Computed values

Q: What does DFT-HSE06 give for InAlPAs in Pmm2 (-1.2% biaxial strain in the (010) plane)?
A: The theoretical direct band gap is 1.879 eV.

Q: What does DFT-PBEsol give for Al2Se4Sr in Cccm?
A: The wavenumber of the lowest-lying optical phonon at the Brillouin zone centre (negative if imaginary) is 47.26 cm-1, the lattice thermal conductivity (κ_xx + κ_yy + κ_zz)/3 at 300 K is 2.252 W/mK and the Tr(κ_L)/3 at 300 K with zero isotopic mass variance is 2.282 W/mK.